Q: What does r2SCAN+U+rVV10 give for CsBaFe2Br8 [P1, No. 1]?
A: The principal EFG component V_zz at the Cs site is -1.43 ×10²¹ V/m², the η of the EFG at Cs is 0.78, the magnitude of the Cs quadrupole coupling constant is 0.118 MHz, the Cs NQR frequency ν_NQR (highest line) is 0.024 MHz, the principal EFG component V_zz at the Ba site is 4.89 ×10²¹ V/m² and the η of the EFG at Ba is 0.62.